{"compound": "monoclinic Mg4Hg3CdS2Se6", "space_group": "Cm, No. 8", "method": "DFT-HSE06", "formation energy referenced to the P3m1 phases of Cd2Mg2SSe3 and Hg2Mg2SSe3 [meV per atom]": -3.026}